When the barium titanium oxide BaTi8O16 (space group P-1) is calculated with hybrid DFT (HSE06), the calculated bandgap energy is 1.25 eV.